Relaxed structures from a DFT study of these cases:
- C on O's site with added H near the interface of amorphous HfO2 on amorphous In3GaZn2O8
- C on O's site near the interface of amorphous HfO2 on amorphous In3GaZn2O8

They can include metastable forms and reference structures, such as a clean host or a free molecule. Learned potentials proposed many of the starting structures, and made any amorphous part.

A periodic cell (CGa10Hf40In30O159Zn20, charge +1, net moment 1 μB), relaxed in r2SCAN:
260
Lattice="11 0 0 0 11 0 0 0 26.6804" pbc="T T T"
O 4.356 5.728 0.349
In 1.727 9.254 0.283
O 5.073 10.994 0.522
Ga 0.837 4.081 0.746
O 3.469 8.252 0.747
O 10.51 5.393 0.915
In 9.621 1.833 0.953
Zn 5.063 1.87 1.063
O 0.398 7.787 1.139
O 6.983 5.294 1.428
Zn 6.906 7.392 1.432
O 7.438 9.642 1.477
O 8.854 7.333 1.6
In 9.625 9.392 1.802
O 0.562 2.618 1.908
O 0.715 10.208 1.926
In 1.866 0.96 2.029
O 1.929 5.029 2.016
In 4.856 9.501 1.976
In 3.646 6.487 2.121
Zn 7.231 0.419 2.246
In 8.865 5.258 2.322
O 3.553 2.183 2.374
Ga 0.726 6.45 2.409
O 9.242 0.407 2.486
O 6.381 2.262 2.531
Zn 5.904 4.115 2.464
O 9.111 3.196 2.733
O 5.379 7.599 2.757
O 3.145 10.422 2.965
Zn 3.015 3.774 3.347
O 2.11 7.319 3.313
O 4.575 5.01 3.486
O 5.829 10.702 3.523
Zn 4.332 0.908 3.749
O 10.511 5.877 3.668
In 1.563 9.24 3.729
In 10.959 3.435 3.937
O 10.284 9.087 3.889
Zn 7.748 2.419 3.956
O 0.702 1.309 4.212
O 7.881 5.635 4.214
In 9.982 0.131 4.52
In 5.771 6.596 4.637
In 9.244 7.374 4.647
O 1.825 3.868 4.864
O 7.288 8.1 4.873
O 8.047 0.706 4.959
In 6.693 9.963 5.321
O 3.569 1.511 5.364
O 9.739 3.638 5.6
O 7.025 3.093 5.651
O 3.866 6.925 5.7
Ga 8.036 4.662 5.83
O 1.865 9.205 5.784
In 1.584 1.458 6.135
In 2.591 5.313 6.207
O 4.749 9.795 6.232
O 6.277 5.5 6.317
O 10.751 0.108 6.503
O 9.85 8.016 6.517
Ga 3.427 8.505 6.508
Ga 4.282 0.515 6.744
Zn 5.43 3.585 6.789
In 7.641 1.464 6.961
Zn 0.327 9.18 6.963
O 7.482 10.395 7.218
O 5.579 1.592 7.408
O 8.783 5.367 7.408
O 0.941 5.591 7.375
O 3.761 4.217 7.47
In 10.524 4.027 7.582
O 2.741 0.493 7.72
O 0.851 2.372 7.898
Ga 9.011 7.151 7.868
O 9.075 2.422 8.115
Zn 6.318 6.1 8.108
O 3.082 8.263 8.317
In 10.368 0.595 8.511
O 6.288 4.083 8.672
O 7.41 7.642 8.661
O 0.592 9.762 8.851
In 7.043 9.747 9.13
Zn 1.001 6.081 9.235
O 10.231 7.155 9.229
In 2.71 10.104 9.287
Zn 5.397 1.27 9.419
Zn 2.106 2.13 9.355
In 4.356 4.42 9.521
O 4.9 10.366 9.591
O 7.28 1.144 9.669
In 7.905 3.354 9.663
O 5.209 6.42 9.74
O 9.112 10.064 9.714
O 10.542 4.553 9.789
O 3.994 2.436 9.86
O 2.646 5.474 10.211
In 3.436 7.408 10.232
Ga 10.553 8.805 10.197
O 10.541 1.252 10.427
O 2.32 0.541 10.683
O 1.189 7.616 10.72
O 7.95 5.278 10.771
Ga 9.707 5.999 10.761
In 6.876 7.072 10.996
In 8.617 0.651 11.222
O 1.76 3.044 11.232
O 6.587 9.114 11.159
O 9.033 7.655 11.379
O 8.633 2.802 11.521
In 10.719 3.108 11.48
O 3.42 9.01 11.554
Ga 5.039 10.049 11.597
Zn 0.787 0.371 11.803
In 3.586 1.883 11.925
O 10.911 9.638 11.959
O 5.387 0.832 12.125
O 4.258 3.981 12.141
In 2.344 4.777 12.221
O 10.243 5.104 12.432
O 5.565 6.63 12.647
Zn 8.299 4.443 12.659
In 1.463 8.336 12.704
O 10.809 1.52 13.041
O 8.243 10.787 13.043
In 9.168 8.823 13.096
Ga 5.298 4.943 13.318
O 2.541 0.958 13.535
O 2.204 6.446 13.452
O 6.947 2.462 13.639
O 5.151 9.912 13.64
C 6.876 3.78 13.795
O 1.237 3.927 13.894
O 10.746 7.593 13.861
Zn 5.803 8.093 13.921
Hf 6.344 0.601 14.2
O 7.685 7.976 14.196
Hf 0.135 5.696 14.297
Zn 3.365 10.366 14.344
Zn 9.626 0.752 14.472
Hf 1.108 2.013 14.634
O 2.238 8.745 14.693
O 4.29 5.256 14.962
O 4.999 1.956 15.212
O 8.02 0.455 15.436
O 10.264 2.517 15.419
O 9.5 5.405 15.397
Hf 3.101 6.967 15.388
O 0.378 10.993 15.366
Zn 8.013 6.68 15.479
O 4.857 7.963 15.664
Hf 5.612 3.89 15.926
O 1.357 5.993 15.98
O 2.311 2.31 16.24
O 5.812 10.793 16.214
O 3.033 10.665 16.292
O 6.752 5.467 16.426
Hf 9.15 3.723 16.531
O 7.314 2.805 16.554
Hf 1.254 9.777 16.62
Hf 4.241 1.115 16.913
O 7.615 7.897 17.077
Hf 5.786 8.936 17.177
Hf 7.702 0.876 17.335
O 4.408 3.466 17.446
O 2.546 7.802 17.366
O 10.746 8.194 17.357
O 0.116 4.147 17.57
O 9.436 10.684 17.695
Hf 2.01 3.312 17.91
Hf 0.86 6.54 17.897
O 9.246 2.131 18.178
O 8.691 4.807 18.174
Hf 9.007 8.79 18.35
O 5.863 1.269 18.364
Hf 7.046 6.048 18.377
O 1.218 10.679 18.447
O 5.306 7.41 18.466
O 4.466 9.916 18.515
O 7.186 10.014 18.529
O 3.29 1.822 18.702
O 2.21 5.149 18.831
O 0.852 2.169 19.139
Hf 10.454 0.582 19.225
O 5.976 4.768 19.317
Hf 10.08 3.721 19.44
Hf 3.628 8.163 19.412
Hf 5.173 2.986 19.491
O 8.322 7.209 19.538
O 10.702 5.881 19.571
O 1.488 7.679 19.732
O 10.013 9.449 19.998
Hf 5.875 10.722 20.048
Hf 2.453 0.67 20.14
O 6.785 2.416 20.522
O 9.782 1.967 20.687
O 8.683 4.514 20.701
O 3.613 6.604 20.735
O 2.671 9.703 20.742
O 4.473 1.041 20.761
Hf 1.532 5.741 20.753
O 5.051 9.056 20.919
O 0.579 0.183 21.017
O 0.457 3.987 21.088
O 4.239 3.702 21.168
Hf 9.286 6.348 21.168
Hf 0.668 9.069 21.219
O 7.319 10.649 21.386
O 2.253 1.919 21.756
O 0.109 6.98 21.919
Hf 7.495 3.465 21.986
Hf 0.253 2.124 22.113
O 8.028 7.614 22.123
Hf 4.407 5.498 22.271
O 6.415 5.191 22.387
O 2.26 5.62 22.621
Hf 3.887 9.126 22.617
Hf 4.125 2.145 22.676
Hf 8.188 9.531 22.684
O 1.948 8.566 22.844
O 10.208 9.402 22.808
O 4.175 0.022 23.132
O 8.861 5.358 23.085
O 6.184 2.355 23.253
O 8.915 2.593 23.266
O 4.802 7.372 23.302
O 0.581 0.667 23.741
O 4.04 4.043 23.655
O 0.44 3.243 23.828
Hf 7.26 6.583 23.821
Hf 1.348 6.882 23.882
O 7.257 8.648 24.283
O 8.604 10.919 24.27
Hf 9.735 4.195 24.544
O 3.202 1.826 24.574
Hf 7.51 1.704 24.685
Hf 10.494 10.242 24.714
O 6.123 0.189 24.929
O 10.921 5.905 24.922
O 3.73 9.189 24.878
O 5.748 5.785 25.004
O 2.795 6.308 25.103
Hf 4.117 0.11 25.278
Hf 1.172 1.883 25.286
O 0.58 8.5 25.262
O 8.045 3.51 25.477
O 8.394 6.271 25.508
Hf 3.864 4.306 25.622
Hf 4.487 7.377 25.615
Hf 7.272 9.89 26.09
O 10.837 0.555 26.221
O 10.596 3.119 26.2
O 9.282 9.143 26.225
O 5.31 3.128 26.333
O 2.168 3.504 26.291
Zn 6.762 4.678 26.306
Hf 10.022 7.112 26.369
O 2.381 0.306 26.523
O 6.036 8.289 26.577
O 7.912 0.968 26.659

A periodic cell (CGa10Hf40In30O159Zn20), relaxed in r2SCAN:
260
Lattice="11 0 0 0 11 0 0 0 26.6804" pbc="T T T"
O 4.381 5.714 0.338
In 1.734 9.216 0.264
O 5.072 10.975 0.506
Ga 0.828 4.055 0.734
O 3.486 8.231 0.731
In 9.615 1.809 0.942
O 10.498 5.361 0.904
Zn 5.067 1.835 1.087
O 0.416 7.744 1.111
O 7.016 5.269 1.409
Zn 6.906 7.359 1.418
O 7.423 9.643 1.468
O 8.853 7.316 1.555
In 9.611 9.372 1.785
O 0.573 2.587 1.902
O 0.698 10.177 1.896
In 1.869 0.926 1.977
O 1.943 5.025 1.966
In 4.863 9.483 1.959
In 3.659 6.481 2.108
Zn 7.221 0.397 2.287
In 8.883 5.239 2.339
O 3.56 2.131 2.405
Zn 5.918 4.101 2.439
Ga 0.739 6.428 2.399
O 9.233 0.388 2.472
O 6.425 2.256 2.504
O 5.393 7.582 2.744
O 9.137 3.176 2.767
O 3.122 10.384 2.93
Zn 3.029 3.767 3.288
O 2.117 7.31 3.297
O 4.598 4.997 3.465
O 5.78 10.691 3.529
O 10.505 5.911 3.652
In 1.535 9.221 3.709
Zn 4.237 0.833 3.823
O 10.264 9.076 3.877
Zn 7.734 2.432 3.975
In 10.992 3.375 3.968
O 0.682 1.271 4.244
O 7.889 5.614 4.23
In 9.937 0.115 4.511
In 5.783 6.581 4.645
In 9.239 7.366 4.656
O 1.854 3.941 4.779
O 7.289 8.104 4.827
O 8.001 0.694 4.941
In 6.637 9.94 5.317
O 3.501 1.363 5.465
O 9.818 3.725 5.63
O 7.066 3.101 5.691
O 3.862 6.941 5.653
O 1.844 9.272 5.763
Ga 8.09 4.663 5.866
In 1.54 1.188 6.206
In 2.631 5.297 6.165
O 4.735 9.735 6.314
O 6.327 5.536 6.354
O 10.666 0.052 6.505
O 9.88 7.944 6.533
Ga 3.367 8.479 6.533
Zn 5.494 3.597 6.85
Ga 4.256 0.438 6.891
In 7.605 1.413 6.985
Zn 0.305 9.172 6.968
O 7.465 10.34 7.186
O 5.549 1.59 7.426
O 1.058 5.61 7.435
O 3.82 4.261 7.464
O 8.805 5.326 7.48
In 10.651 4.043 7.61
O 2.717 0.33 7.865
O 0.875 2.301 7.889
Ga 9.103 7.1 7.932
O 9.104 2.356 8.024
Zn 6.356 6.126 8.15
O 2.893 8.097 8.284
In 10.328 0.598 8.545
O 6.322 4.098 8.738
O 7.511 7.632 8.738
O 0.524 9.785 8.834
Zn 1.48 6.753 8.976
In 7.024 9.773 9.121
O 10.414 7.102 9.231
Zn 2.148 1.961 9.326
Zn 5.402 1.333 9.485
In 8.109 3.511 9.542
In 4.32 4.48 9.511
In 2.647 9.84 9.485
O 7.275 1.081 9.594
O 4.899 10.376 9.594
O 10.181 4.34 9.721
O 9.079 10.074 9.732
O 5.302 6.44 9.8
O 3.973 2.488 9.878
Ga 10.525 8.859 10.242
O 2.672 5.636 10.277
O 10.467 1.259 10.475
O 2.318 0.485 10.722
Ga 9.873 6.001 10.719
O 1.317 7.989 10.688
O 8.048 5.381 10.897
In 3.793 7.22 11.012
In 7.013 7.16 11.026
In 8.527 0.688 11.221
O 1.687 3.022 11.209
O 6.607 9.165 11.2
O 9.19 7.723 11.322
O 8.511 2.839 11.502
In 10.631 3.115 11.495
O 3.489 9.124 11.64
Ga 5.074 10.174 11.588
Zn 0.775 0.47 11.86
In 3.522 1.946 11.953
O 10.847 9.765 12.029
O 5.37 0.942 12.107
O 4.138 4.039 12.216
In 2.146 4.788 12.197
O 10.798 5.27 12.202
Zn 7.872 4.383 12.541
O 5.31 6.715 12.545
In 1.382 8.456 12.749
O 10.735 1.611 13.09
In 9.127 8.892 13.071
O 8.179 10.829 13.065
Ga 5.306 4.948 13.314
O 2.286 6.576 13.359
O 2.428 1.049 13.567
O 5.108 10.014 13.651
O 6.996 2.438 13.76
Zn 5.715 8.192 13.849
O 10.699 7.699 13.885
O 7.576 7.794 13.852
O 1.207 3.99 13.999
C 6.962 3.779 14.126
Hf 6.332 0.654 14.26
Hf 0.112 5.787 14.277
Zn 3.31 10.475 14.351
Zn 9.54 0.835 14.476
Hf 0.998 2.106 14.718
O 2.191 8.835 14.72
O 4.249 5.316 14.976
O 4.894 1.984 15.205
O 9.398 5.533 15.191
O 0.308 0.096 15.428
O 10.077 2.656 15.433
Zn 7.898 6.775 15.384
Hf 3.098 7.043 15.362
O 8.005 0.42 15.503
O 4.882 8.005 15.626
Hf 5.469 3.917 15.926
O 1.327 6.118 15.89
Hf 8.662 3.845 16.128
O 5.765 10.808 16.233
O 2.26 2.318 16.279
O 2.987 10.683 16.323
O 6.754 5.439 16.386
Hf 1.179 9.828 16.626
O 7.063 2.728 16.697
Hf 4.212 1.111 16.929
O 7.634 7.925 16.986
Hf 5.784 8.944 17.183
O 10.787 8.184 17.349
Hf 7.685 0.861 17.405
O 2.62 7.738 17.38
O 4.315 3.45 17.506
O 0.308 4.313 17.595
O 9.465 10.639 17.7
O 8.72 4.76 17.926
Hf 0.895 6.468 17.876
Hf 2.064 3.33 17.958
O 9.168 2.063 18.232
Hf 7.052 6.011 18.342
Hf 9.048 8.755 18.319
O 5.81 1.192 18.419
O 5.346 7.366 18.436
O 4.465 9.853 18.532
O 7.192 9.982 18.53
O 1.209 10.665 18.48
O 3.272 1.759 18.736
O 2.31 5.197 18.877
O 0.792 2.179 19.084
Hf 10.431 0.583 19.24
Hf 10.064 3.71 19.241
O 6.008 4.709 19.258
Hf 3.627 8.102 19.383
Hf 5.177 2.937 19.496
O 10.689 5.902 19.528
O 8.317 7.165 19.477
O 1.498 7.66 19.735
O 10 9.389 20.009
Hf 5.875 10.684 20.065
Hf 2.448 0.62 20.162
O 6.796 2.377 20.509
O 8.646 4.503 20.536
O 9.763 1.98 20.688
Hf 1.53 5.723 20.748
O 2.684 9.664 20.743
O 4.478 1.005 20.789
O 3.642 6.612 20.774
O 5.074 9.02 20.93
O 0.566 0.169 21.02
O 0.429 3.994 21.025
Hf 9.303 6.294 21.102
O 4.25 3.677 21.16
Hf 0.669 9.034 21.204
O 7.345 10.626 21.38
O 2.252 1.915 21.744
Hf 7.572 3.433 21.929
O 0.111 6.946 21.911
Hf 0.241 2.15 22.077
O 8.052 7.563 22.084
Hf 4.424 5.461 22.268
O 6.435 5.144 22.351
O 2.268 5.574 22.613
Hf 3.897 9.082 22.603
Hf 4.136 2.115 22.668
Hf 8.211 9.478 22.654
O 1.955 8.529 22.836
O 10.227 9.363 22.803
O 8.879 5.269 22.995
O 4.165 10.985 23.126
O 6.211 2.333 23.21
O 8.945 2.551 23.254
O 4.828 7.336 23.306
O 0.572 0.655 23.721
O 4.058 4.01 23.66
O 0.439 3.243 23.814
Hf 7.277 6.533 23.775
Hf 1.361 6.846 23.864
O 8.609 10.872 24.245
O 7.284 8.596 24.257
Hf 9.724 4.191 24.541
Hf 7.527 1.669 24.637
O 3.204 1.795 24.564
Hf 10.504 10.222 24.694
O 6.126 0.16 24.905
O 10.946 5.872 24.917
O 3.74 9.154 24.869
O 5.779 5.754 24.988
O 2.814 6.279 25.092
O 0.582 8.473 25.247
Hf 4.119 0.079 25.264
Hf 1.163 1.869 25.253
O 8.029 3.475 25.443
O 8.448 6.19 25.428
Hf 3.855 4.288 25.621
Hf 4.515 7.348 25.594
Hf 7.284 9.874 26.069
O 10.842 0.54 26.203
O 10.586 3.097 26.189
O 9.286 9.118 26.213
O 2.162 3.476 26.281
Zn 6.754 4.629 26.297
O 5.285 3.118 26.37
Hf 10.032 7.087 26.354
O 2.382 0.272 26.511
O 7.929 0.941 26.616
O 6.058 8.265 26.557

A periodic cell (CGa10Hf40In30O159Zn20), relaxed in r2SCAN:
260
Lattice="11 0 0 0 11 0 0 0 26.6804" pbc="T T T"
In 1.738 9.232 0.267
O 4.383 5.724 0.352
O 5.088 10.992 0.509
Ga 0.842 4.069 0.741
O 3.483 8.242 0.743
In 9.631 1.819 0.942
O 10.516 5.381 0.92
Zn 5.081 1.851 1.084
O 0.414 7.772 1.13
O 7.026 5.276 1.419
Zn 6.911 7.363 1.423
O 7.432 9.66 1.484
O 8.857 7.329 1.576
In 9.62 9.381 1.791
O 0.589 2.599 1.911
O 0.706 10.201 1.903
In 1.889 0.942 1.962
O 1.951 5.04 1.979
In 4.878 9.49 1.951
In 3.664 6.495 2.119
Zn 7.232 0.416 2.293
O 3.575 2.148 2.41
Zn 5.916 4.115 2.438
In 8.893 5.255 2.35
Ga 0.742 6.442 2.406
O 9.247 0.402 2.471
O 6.434 2.272 2.505
O 9.155 3.192 2.773
O 5.4 7.593 2.759
O 3.133 10.398 2.924
Zn 3.034 3.783 3.293
O 2.119 7.322 3.311
O 4.606 5.009 3.478
O 5.782 10.703 3.531
O 10.514 5.924 3.666
In 1.543 9.239 3.702
Zn 4.239 0.845 3.822
O 10.271 9.086 3.889
Zn 7.745 2.457 3.966
In 0.005 3.386 3.978
O 7.898 5.621 4.247
O 0.683 1.289 4.268
In 9.947 0.125 4.508
In 5.789 6.582 4.656
In 9.251 7.375 4.671
O 1.862 3.962 4.786
O 7.298 8.102 4.848
O 8.005 0.7 4.915
In 6.636 9.939 5.303
O 3.496 1.355 5.47
O 9.829 3.741 5.643
O 7.071 3.114 5.687
O 3.863 6.95 5.666
O 1.848 9.31 5.76
Ga 8.099 4.671 5.879
In 1.542 1.157 6.222
In 2.626 5.313 6.176
O 4.748 9.734 6.33
O 6.329 5.539 6.372
O 10.66 0.036 6.512
Ga 3.361 8.495 6.529
O 9.894 7.919 6.563
Ga 4.259 0.437 6.891
In 7.619 1.411 6.936
Zn 5.489 3.611 6.855
Zn 0.315 9.162 6.981
O 7.478 10.344 7.168
O 5.563 1.593 7.404
O 3.808 4.267 7.479
O 8.803 5.306 7.515
O 1.051 5.623 7.451
In 10.672 4.035 7.618
O 2.739 0.328 7.894
O 0.88 2.282 7.904
O 9.118 2.326 7.995
Ga 9.099 7.083 7.959
Zn 6.328 6.109 8.178
O 2.86 8.124 8.269
In 10.336 0.583 8.55
O 6.288 4.075 8.747
O 7.487 7.641 8.722
O 0.522 9.781 8.851
Zn 1.487 6.776 8.986
In 7.017 9.79 9.097
Zn 2.157 1.954 9.344
O 10.391 7.091 9.292
Zn 5.429 1.384 9.431
In 8.112 3.463 9.48
In 4.286 4.509 9.531
In 2.667 9.828 9.525
O 7.295 1.074 9.593
O 4.942 10.434 9.625
O 10.186 4.285 9.736
O 9.073 10.027 9.74
O 5.25 6.47 9.832
O 3.994 2.497 9.908
O 2.64 5.676 10.274
Ga 10.522 8.846 10.264
O 10.443 1.209 10.496
O 2.324 0.489 10.741
O 8 5.362 10.708
Ga 9.826 5.949 10.74
O 1.318 8.046 10.719
In 6.996 7.178 10.949
In 8.519 0.595 11.229
O 1.673 3.009 11.194
In 3.759 7.204 11.18
O 6.676 9.217 11.227
O 9.12 7.656 11.404
O 8.464 2.762 11.496
In 10.606 3.065 11.507
O 3.554 9.182 11.624
Ga 5.136 10.218 11.596
Zn 0.779 0.432 11.867
In 3.545 1.977 11.962
O 10.781 9.742 12.081
O 5.459 1.006 12.239
O 4.08 4.111 12.203
In 2.057 4.806 12.161
O 10.762 5.214 12.222
Zn 7.627 4.259 12.265
O 5.4 6.8 12.573
In 1.32 8.411 12.794
O 10.781 1.598 13.101
In 9.108 8.849 13.146
O 2.518 6.648 13.206
O 8.173 10.893 13.152
Ga 5.107 5.089 13.377
O 2.507 1.035 13.555
O 5.159 10.013 13.695
C 6.933 4.634 13.94
O 10.689 7.56 13.868
Zn 5.784 8.2 13.936
O 1.252 3.998 13.995
Hf 6.328 0.593 14.286
O 7.641 8.083 14.298
Zn 3.319 10.44 14.338
Hf 0.01 5.66 14.358
Zn 9.644 0.798 14.556
Hf 1.081 2.099 14.711
O 7.347 3.495 14.749
O 2.175 8.835 14.702
Zn 7.666 6.274 14.877
O 4.137 5.298 15.042
O 5.058 1.977 15.134
O 9.392 5.331 15.33
O 0.354 0.026 15.403
Hf 3.092 7.039 15.365
O 7.989 0.863 15.496
O 10.283 2.6 15.508
O 4.842 8.018 15.653
Hf 5.618 3.937 15.9
O 1.294 6.139 15.862
O 5.872 10.797 16.226
O 2.36 2.325 16.254
O 3.052 10.698 16.305
Hf 8.826 3.643 16.407
O 6.692 5.485 16.528
Hf 1.252 9.785 16.637
Hf 4.247 1.155 16.913
O 7.022 2.822 17.089
O 7.591 7.916 17.146
Hf 5.812 8.895 17.215
O 2.557 7.803 17.347
O 4.391 3.464 17.447
O 10.787 8.22 17.363
Hf 7.628 0.891 17.459
O 0.301 4.315 17.579
O 9.409 10.694 17.685
Hf 2.097 3.366 17.926
Hf 0.867 6.497 17.87
O 9.265 2.152 18.12
O 8.76 4.812 18.052
Hf 9.023 8.783 18.32
O 5.753 1.149 18.44
Hf 7.097 6.062 18.387
O 1.233 10.695 18.45
O 5.298 7.373 18.471
O 4.458 9.856 18.539
O 7.184 10.021 18.591
O 3.298 1.806 18.704
O 2.312 5.225 18.846
O 0.855 2.213 19.085
Hf 10.467 0.606 19.188
Hf 10.123 3.75 19.315
Hf 5.249 3.002 19.447
O 6.028 4.798 19.384
Hf 3.621 8.137 19.399
O 8.387 7.215 19.548
O 10.726 5.901 19.559
O 1.494 7.691 19.733
O 10.026 9.48 19.986
Hf 2.467 0.675 20.146
Hf 5.847 10.682 20.084
O 6.844 2.377 20.47
O 9.791 1.993 20.632
O 8.705 4.513 20.62
Hf 1.555 5.758 20.748
O 4.47 1.025 20.794
O 3.619 6.62 20.778
O 2.674 9.709 20.75
O 5.047 9.008 20.938
O 0.584 0.214 21.001
O 4.292 3.678 21.146
O 0.47 4.003 21.054
Hf 9.323 6.324 21.151
Hf 0.669 9.083 21.198
O 7.287 10.639 21.442
O 2.259 1.942 21.752
Hf 7.548 3.448 21.924
O 0.131 6.973 21.923
Hf 0.246 2.152 22.069
O 8.05 7.585 22.122
Hf 4.438 5.466 22.248
O 6.447 5.164 22.384
O 2.279 5.591 22.623
Hf 3.889 9.096 22.619
Hf 4.143 2.129 22.657
Hf 8.198 9.501 22.681
O 1.952 8.555 22.845
O 10.224 9.395 22.797
O 8.888 5.319 23.049
O 4.175 -0.001 23.134
O 6.217 2.339 23.206
O 8.95 2.573 23.226
O 4.821 7.346 23.317
O 0.587 0.665 23.72
O 4.069 4.029 23.651
O 0.446 3.246 23.816
Hf 7.281 6.553 23.804
Hf 1.369 6.862 23.867
O 7.277 8.621 24.289
O 8.621 10.895 24.259
Hf 9.743 4.197 24.535
Hf 7.536 1.683 24.633
O 3.215 1.815 24.569
Hf 10.515 10.237 24.694
O 6.137 0.181 24.912
O 10.947 5.891 24.923
O 3.742 9.173 24.884
O 5.778 5.769 25.011
O 2.814 6.296 25.108
Hf 4.13 0.1 25.264
Hf 1.178 1.886 25.252
O 0.586 8.488 25.255
O 8.045 3.489 25.435
O 8.434 6.224 25.477
Hf 3.87 4.305 25.616
Hf 4.515 7.361 25.604
Hf 7.287 9.894 26.086
O 10.857 0.557 26.202
O 10.601 3.116 26.198
O 9.293 9.137 26.224
O 2.177 3.492 26.285
Zn 6.777 4.642 26.302
O 5.301 3.134 26.368
Hf 10.037 7.101 26.363
O 2.395 0.288 26.516
O 7.937 0.962 26.622
O 6.047 8.29 26.586
